## HfScPdAu3 [Imm2]
vdW-DF-cx results
remark: doubtful: it includes the strain energy of another functional's geometry
E_f: -0.81 eV per atom

## LaZr3N4 [Pm-3m]
DFT (LDA) results
E_f: -1.78 eV per atom